Computed values

Within PET-OMAD-S (machine-learned potential), cubic TiNbSnSrO6 (space group F-43m) (biaxially strained by +1.5% in the (001) plane, cell otherwise fixed) is found to have an E(ε) − E(0) of 7.214 meV per atom and a mean biaxial stress (tension positive) of 5.954 GPa. Within PBE, hexagonal SiO2 (space group P6_422) ((0001) in-plane biaxial strain of +4.5%) is found to have an E(ε) − E(0) of 24.94 meV per atom and a mean biaxial stress (tension positive) of 6.473 GPa. Within PET-MAD-S 1.6+D3(BJ) (machine-learned potential), W3MoS2Se6 (space group Pm) (+3% uniaxial strain along [010]) is found to have an E(ε) − E(0) of 10.47 meV per atom and a σ (uniaxial, tension positive) of 5.384 GPa. Within rigid-ion Morse (force field), tetragonal Ti2CaBaO6 (space group P4/mmm) (+1.6% uniaxial strain parallel to [110]) is found to have an E(ε) − E(0) of 2.401 meV per atom and a σ (uniaxial, tension positive) of 3.939 GPa.